Task: estimate the PET-MAD-S 1.6 (machine-learned potential) result for PbGe5 (I-4m2).
Answer: shear modulus (Hill average) 28.64 GPa, Young's modulus (Hill average) 73.09 GPa, elastic constant C11 95.16 GPa, elastic constant C12 29.20 GPa, elastic constant C13 39.51 GPa and elastic constant C33 82.78 GPa

Q: What does PBEsol give for CdMgO3Sn (P3m1)?
A: The calculated smallest direct gap is 0.680 eV.

Task: estimate the SevenNet-l3i5 (machine-learned potential) result for AsNa3Se4 (P-42_1c).
Answer: volume 26 Å³ per atom

Q: What does PET-OMAD-S (machine-learned potential) give for S3W (P6/mmm)?
A: The elastic constant C44 is 16.74 GPa, the Poisson's ratio (Hill average) is 0.285, the longitudinal speed of sound in a polycrystal is 5.429 km/s, the transverse speed of sound in a polycrystal is 2.977 km/s and the elastic Debye temperature is 329.4 K.

Q: What does PBE give for a sheet of Sb4SeTe5 (biaxially strained in plane by +1%)?
A: The electron affinity is 4.6 eV.

Task: estimate the PBEsol result for BFe2Ni (I-4) (ε_biax = +1% in the (001) plane).
Answer: strain normal to the (001) plane -0.664 %

Q: What does r2SCAN give for GeIr3LaSi (P6/mmm) (remark: doubtful: it includes the strain energy of another functional's geometry)?
A: The energy relative to the P-6m2 order is -10.09 meV/atom.

Q: What does PBEsol give for AsGa3NP (P3m1) (ε_biax = +3.6% in the (11-20) plane)?
A: The volume is 19 Å³ per atom.

Task: estimate the PBE result for CdHgSeTe (P3m1).
Answer: volume 33 Å³ per atom

Task: estimate the PBE+D3(BJ) result for GaInSe2 (R3m).
Answer: volume 27 Å³ per atom

Q: What does PBE give for hexagonal NW (P-6m2) (remark: without LO-TO splitting)?
A: The highest zone-center phonon frequency is 460 cm⁻¹.

Q: What does PET-OMat-S (machine-learned potential) give for Mo2W (P-3m1)?
A: The lowest optical phonon at the zone centre (negative if imaginary) is 174.7 cm⁻¹.